| Crystal | Symmetry | Method | Formation energy [eV/atom] |
|---|---|---|---|
| YVO4 | I41/amd | r2SCAN | -3.3 |
| cubic CsNa2Sb | Fm-3m | r2SCAN+rVV10 | -0.5 |